1. rhombohedral Pd₂SrZn (R3̄m, no. 166): r2SCAN meta-GGA ΔEf -0.67 eV atom⁻¹
2. orthorhombic NiO₆Pd₃ (Cmmm, no. 65): r2SCAN+U net spin moment 0.00 μ_B/atom